Calculated properties

- RuCo2Ni2Si10 (R-3m): SevenNet-0 (machine-learned potential) ΔH_f -0.4 eV atom⁻¹
- Pt₃Co₃Fe₂ (#99): MS2 (remark: doubtful: it includes the strain energy of another functional's geometry) ΔH_f -0.2 eV atom⁻¹
- Co₅PtSi₃ (#38): DFT (LDA) (remark: doubtful: it includes the strain energy of another functional's geometry) ΔH_f -0.4 eV atom⁻¹
- PtLaSb (#216): DFT-PBEsol ΔH_f -1.2 eV atom⁻¹